DFT (r2SCAN) run on RbZn₄As₂P (space group P4/mmm) finished: electron effective mass = 0.24 m0
DFT (r2SCAN) run on CrTi₂S₄ (space group C2/m) finished: V_zz at the Cr nucleus = -1.73 ×10²¹ V/m², asymmetry parameter η of the Cr EFG tensor = 0.14, magnitude of C_Q(Cr) = 6.29 MHz, highest NQR transition frequency for Cr = 3.16 MHz, V_zz at the Ti nucleus = -2.41 ×10²¹ V/m², asymmetry parameter η of the Ti EFG tensor = 0.21
r2SCAN+SOC run on MgCrB₄ (space group Immm) finished: magneto-crystalline anisotropy energy density K_MCA = 0.23 MJ/m³, magnetocrystalline anisotropy energy = 0.072 meV per magnetic atom
r2SCAN+rVV10 shifted to the HSE06 gap run on Fr₂Rb₂OAt₂ (space group I4/mmm) finished: static index of refraction (electronic only) = 1.82, high-frequency dielectric constant ε_∞ = 3.32, n(589 nm) = 1.90, long-wavelength refractive-index anisotropy = 0.098, birefringence value (Δn) at λ = 589 nm = 0.177, direct optical absorption onset E_onset at 1 μm⁻¹ = 1.98 eV
hybrid DFT (HSE06) run on ErTmAg₂Te₄ (space group Cmm2) (remark: 4f levels left out) finished: theoretical energy band gap = 1.41 eV
DFT (r2SCAN) run on ScZrAu₆ (space group Pmm2) finished: ΔH_f = -0.62 eV/atom
DFT (r2SCAN) run on HfZrMnIr (space group F-43m) finished: average Bader volume per Hf atom = 13.2 Å^3, average Bader volume per Zr atom = 12.8 Å^3, average Bader volume per Mn atom = 15.7 Å^3, average Bader volume per Ir atom = 25.2 Å^3
r2SCAN+rVV10 run on LaSb3Te6 (space group P21/m) finished: conduction-band mass along the layers = 0.53 m0, conduction-band density-of-states effective mass = 0.91 m0, N_c at 300 K = 2.2e+19 per cm³, energy of the next conduction band above the lowest one = 0.01 eV, effective mass (holes) = 0.73 m0, in-plane hole mass = 0.82 m0
r2SCAN+rVV10 run on Ag₂PbAuBr₈ (space group P2/m) finished: Drude plasma frequency = 1.20 eV, rms Fermi velocity ⟨v_F²⟩^(1/2) = 1.98 ×10⁵ m/s, ρ·λ = 78.1 ×10⁻¹⁶ Ω m², minimum unscreened plasma frequency = 0.75 eV, largest principal value of ω_p = 1.53 eV, ρλ product along the best axis = 58.9 ×10⁻¹⁶ Ω m²
DFT (r2SCAN) run on Rb₃H₆TeO₆Cl₃ (space group R-3c) finished: energy separation between the two highest valence bands = 0.00 eV
r2SCAN+rVV10 run on RbNbS₆ (space group Cc) finished: rubidium 4p occupation number per atom = 6.0, band center ε_4p − E_VBM of occupied Rb states = -10.36 eV, niobium 4d occupation number per atom = 3.9, sulfur 3p occupation number per atom = 4.3, band center ε_3p − E_VBM of occupied S states = -3.32 eV
r2SCAN+U shifted to the HSE06 gap run on BaCdNiF₆ (space group P-31c) finished: static index of refraction (electronic only) = 1.50, high-frequency dielectric constant ε_∞ = 2.24, n(589 nm) = 1.51, long-wavelength refractive-index anisotropy = 0.009, birefringence value (Δn) at λ = 589 nm = 0.010, Abbe number V_d = 71